Q: What does r2SCAN with HSE06 band edges give for F at the O position in Li3NaSiO4 (I4_1/a, no. 88) (frac. coords [0.05, 0.42, 0.7], Wyckoff symbol 16f)?
A: The transition level above valence band (+1/-1) is 5.14 eV and the transition level below conduction band (+1/-1) is 1.33 eV.

Task: estimate the r2SCAN+rVV10 with HSE06 band edges result for a Se vacancy in In2SrSe4 (Fddd, no. 70) (Wyck. 32h, x/a = 0.0, y/b = 0.09, z/c = 0.5) (remark: further charges may be stable).
Answer: transition level above valence band (+2/0) 1.11 eV, transition level below conduction band (+2/0) 1.44 eV, transition level above valence band (0/-1) 2.35 eV and transition level below conduction band (0/-1) 0.20 eV

Task: estimate the r2SCAN with HSE06 band edges result for Cr at the Si position in KSi2P3 (C2/c, no. 15) (frac. coords [0.22, 0.44, 0.63], Wyckoff symbol 8f) (remark: further charges may be stable).
Answer: transition level above valence band (+1/0) 0.65 eV, transition level below conduction band (+1/0) 1.03 eV, transition level above valence band (0/-1) 1.50 eV and transition level below conduction band (0/-1) 0.19 eV

Q: What does r2SCAN with HSE06 band edges give for Li at the Mg position in MgSr2H6 (P-3m1, no. 164)?
A: The transition level above valence band (+1/-1) is 1.46 eV and the transition level below conduction band (+1/-1) is 2.26 eV.

Task: estimate the HSE06 result for a Cd vacancy in ordered Mg0.25Cd0.75Te (Amm2, no. 38) (on the 2a site, fractional coordinates 0, 0, 0.5) (remark: further charges may be stable).
Answer: transition level above valence band (+2/0) 0.36 eV, transition level below conduction band (+2/0) 1.55 eV, transition level above valence band (0/-2) 0.71 eV and transition level below conduction band (0/-2) 1.20 eV

Q: What does HSE06 give for an O vacancy in Al2SiO5 (Pnnm, no. 58) (on the 4g position, fractional coordinates 0.08, 0.14, 0) (remark: further charges may be stable)?
A: The transition level above valence band (+2/0) is 3.39 eV and the transition level below conduction band (+2/0) is 3.43 eV.

Q: What does DD-RSH-CAM give for an In-on-Mg antisite defect in AlInMgTe4 (I-4, no. 82)?
A: The transition level above valence band (+1/0) is 2.07 eV, the transition level below conduction band (+1/0) is 0.44 eV, the transition level above valence band (0/-1) is 2.08 eV and the transition level below conduction band (0/-1) is 0.43 eV.

Q: What does HSE06 give for Li at the Zn position in ZnLaSbO (P4/nmm, no. 129)?
A: The transition level above valence band (0/-1) is 0.01 eV and the transition level below conduction band (0/-1) is 0.57 eV.

Q: What does HSE06 give for interstitial H in BiSnBS4 (P21)?
A: The transition level above valence band (+1/-1) is 1.16 eV and the transition level below conduction band (+1/-1) is 0.89 eV.

Q: What does r2SCAN with HSE06 band edges give for the H interstitial in yttrium oxyfluoride (YOF) (P2_1/c, no. 14)?
A: The transition level above valence band (+1/-1) is 3.77 eV and the transition level below conduction band (+1/-1) is 2.89 eV.

Task: estimate the r2SCAN with HSE06 band edges result for an O vacancy in YAM (YAM) (crystallographic site 4e, x/a = 0.08, y/b = 0.51, z/c = 0.39) (remark: further charges may be stable).
Answer: transition level above valence band (+2/+1) 3.54 eV, transition level below conduction band (+2/+1) 2.50 eV, transition level above valence band (+1/0) 4.59 eV and transition level below conduction band (+1/0) 1.45 eV

Task: estimate the r2SCAN result for Be on a lattice site adjacent to P on a lattice site in cubic diamond (carbon).
Answer: transition level above valence band (+1/0) 0.74 eV and transition level above valence band (0/-1) 1.38 eV